Compound	Case	Functional	Remark	Excess energy of Sn on a substitutional site over the most favorable Sn configuration there [eV]	Energy of the Sn–vacancy pair on the Cu lattice sites above the Sn ground-state configuration there [eV]
Sn diffusion along the coincidence-site-lattice interface between Cu(111) and N-terminated WC-structured TaN(0001)	surface cell ratio 4:3, misorientation 30°, ε1 = -0.6% and ε2 = -0.6% in TaN	DFT-PBEsol	the same calculation in r2SCAN missed its lab check; an idealized interface	0.00	0.10